Computed values

r²SCAN+rVV10 run on Mo3B2S9 (space group #189) finished: net spin moment = 0.00 Bohr magnetons per atom